{"compound": "silicon vacancy (V_Si) near the interface of SiO2 with (001)-oriented Si0.75Ge0.25 coherently strained to silicon", "system": "0.9 Å into the Si0.75Ge0.25 from interface 1, at a site bonded to 2 O + 2 Si", "method": "HISS", "remark": "one site in one model; one charge is only metastable; the defect moves or rebonds away from this site; includes a wider rearrangement of the stack; its rebonding leaves an atom further out short of a bond; the same calculation in HSE06 missed its lab check", "defect transition level (-1/-2) above EV of Si0.75Ge0.25 [eV]": 1.26}